DFT results

HSE run on α-magnesium pyrovanadate [P21/c] finished: heat of formation = -2.64 eV per atom; vs measured: Mg2V2O7 (phase not stated): formation enthalpy = -2842.2 kJ/mol (298 K)
r²SCAN run on hexagonal Zr5Ir3C [P63/mcm] finished: computed band gap = 0.00 eV
GGA-PBEsol run on monoclinic SrMgCdP2(102) slab [P21/c] finished: ionization energy = 3.81 eV
r²SCAN+rVV10, harmonic run on CuIn3Se5 [P21] finished: minimum optical phonon frequency at q = 0 (r2SCAN, imaginary given as negative) = 36 cm^-1, max. phonon frequency at q = 0 (r2SCAN, without NAC) = 243 cm^-1, lowest cell-doubling phonon frequency (r2SCAN, negative if imaginary) = 24 cm^-1, phonon ω_min (r2SCAN, negative if imaginary, else 0) = 0 cm^-1, highest phonon frequency calculated with r2SCAN = 246 cm^-1, r²SCAN mean phonon frequency = 134 cm^-1
r²SCAN run on tetragonal Ir2TaGa [P4/mmm] finished: compression modulus = 269 GPa
r²SCAN+rVV10 run on rhombohedral LiZnIn7Te8 [R3m] finished: shear modulus of elasticity = 14 GPa, elastic modulus (E) = 36 GPa
RPBE run on BaRhPdInPb [P4/nmm], (112) surface finished: ΔE_O (RPBE) = -0.05 eV, ΔE_ads(CO) at the RPBE level = -2.17 eV, relative adsorption energy Ead(O) − Ead(CO) at the RPBE level = 2.12 eV
HSE run on rhombohedral BeB2O4 [R-3] finished: computed direct gap Eg^dir = 9.61 eV
r²SCAN+rVV10 run on monoclinic GdSc22AlTe12S24 [Pm] (remark: the magnetic order is undecided) finished: largest site-resolved magnetic moment = 6.95 Bohr magnetons, saturation magnetization = 0.05 T, ferromagnetic stabilization energy relative to the lowest competing magnetic order = 0.0 meV per magnetic atom
HSE run on orthorhombic RbSbS3 [Pbcm] finished: computed band gap = 2.09 eV
r²SCAN run on cubic Bi3Ru3O11(100) slab [Pn-3] finished: surface energy γ = 0.87 J/m2
r²SCAN run on tetragonal BaLaZr3Ru2SnSe(001) slab [P4/nmm] finished: work function φ = 1.78 eV
r²SCAN run on hexagonal CaWN2(0001) slab [P-6m2] finished: work function φ = 3.04 eV
GGA-PBEsol run on LiHg2AlO4 [P2/c] finished: density = 7.36 g/cm3, energy above the lowest-energy combination of other phases = 97 meV per atom
r²SCAN run on tetragonal Cr8Mn [I4/mmm] finished: density = 6.62 g/cm3, energy above the lowest-energy combination of other phases = 18 meV per atom, cohesive energy (E_coh) = 3.44 eV per atom, density of states at the Fermi level = 0.37 per eV per atom
r²SCAN run on monoclinic SrTaF7(010) slab [P21/m] finished: surface energy γ = 0.31 J/m2
r²SCAN+rVV10 run on monoclinic MnIn17Ga18As35Se [Pm] finished: compression modulus = 66 GPa
r²SCAN+rVV10 run on cubic Ru3Ge4As3 [Im-3m] finished: density = 8.42 g/cm3, energy above the lowest-energy combination of other phases = 85 meV per atom, cohesive energy (E_coh) = 4.81 eV per atom
r²SCAN run on Na2Ti4O9 [C2/m] finished: compression modulus = 114 GPa
HSE run on orthorhombic Zn2AsBr [Pna21] finished: computed band gap = 2.27 eV
RPBE run on orthorhombic CoNiSn3(100) slab [Pnnm] finished: ΔE_H (RPBE) = -0.09 eV
PET-MAD, on structures that it relaxed and DFT didn't run on orthorhombic magnesium orthovanadate(110) slab [Cmce] (remark: on (110), O next to Mg, H to O) finished: MLIP energy of adjacent coadsorbed H2O fragments (MLIP-relaxed structures) = -1.55 eV
r²SCAN run on orthorhombic FeCo2Ni2 [Cmmm] finished: density = 8.89 g/cm3, energy above the lowest-energy combination of other phases = 33 meV per atom, cohesive energy (E_coh) = 4.76 eV per atom, density of states at the Fermi level = 0.51 per eV per atom
r²SCAN run on tetragonal ordered Mg0.5Hg0.5SiN2(213) slab [I-4] (remark: may be polar) finished: surface energy γ = 2.20 J/m2
r²SCAN+U run on Ni2Mo3O12 [C2/c] finished: computed band gap = 0.81 eV
r²SCAN run on rhombohedral KSc2PaS4 [R-3m] finished: net magnetic moment μ = 0.00 μB per atom
r²SCAN run on orthorhombic LiCdInI3Br [Pnma] finished: heat of formation = -0.92 eV per atom
QSGW run on monoclinic Ca3Cd2O5 [C2/m] finished: computed band gap = 5.38 eV
r²SCAN run on orthorhombic Y6Ni3Rh3Bi4Sb2 [Pmm2] finished: net magnetic moment μ = 0.00 μB per atom
r²SCANh run on cubic BaCd26OS26 [Fm-3m] finished: net magnetic moment μ = 0.00 μB per atom
r²SCAN run on monoclinic iron monosilicide [C2/m] finished: heat of formation = -0.16 eV per atom; vs measured: FeSi (P213): formation enthalpy = -19.2 kcal/mol (298 K, listed as formation energy)
r²SCANh run on RbReO3 [Cmmm] finished: computed band gap = 0.00 eV